Computed values

At the r²SCAN level, oxygen-site phosphorus (P<sub>O</sub>) in bromellite (beryllium monoxide) (net charge -1 e) shows an off-centre shift of phosphorus relative to the lattice site of 0.00 Å.